| Compound | Symmetry | Method | Mean distance from the Ir site to its 12 nearest neighbours [Å] |
|---|---|---|---|
| IrCu3 | C2/m, #12 | PBEsol | 2.590 |
| Pd3Ir | C2/c | r²SCAN | 2.743 |
| IrAgCu4 | Pm, #6 | PBEsol | 2.634 |
| Co4NiIrCu2 | P2/m | PBEsol | 2.536 |